## HfTi₃Si₄ (Pmn2₁), Pmn21 ordering, 40% unlike pairs
MACE-MPA-0 (machine-learned potential) results
energy relative to the P21/m ordering with 30% unlike pairs: 0.245 meV atom⁻¹

## WO2 (P21/c)
DFT-LDA results
electronic density of states near the Fermi level (within about 0.4 eV): 0.212 states/eV per atom

## WSSe, 2D sheet, under an in-plane biaxial strain of -1.5%
hybrid DFT (HSE06) results
remark: doubtful
valence band maximum below the vacuum level: 6.1 eV

## TiTa₂NbO₈ (Imm2)
DFT (PBEsol) results
remark: doubtful
maximum local spin moment: 0.216 μ_B